Computed values

At the B3LYP-D4/C-PCM level, the third intermediate in the aqueous cleavage of the Hf-O bond of Hf(OH)3-OHf(OH)3 (a cluster model of HfO2) by HO2⁻ (keeping its O-O bond) (3 further explicit waters, etchant at 1 mol/L, a path on which the metal first binds the new group; at this point: with the bond whole and a new group other than water on the metal) shows a Hf-O bond distance (bond to the leaving group) of 2.180 Å.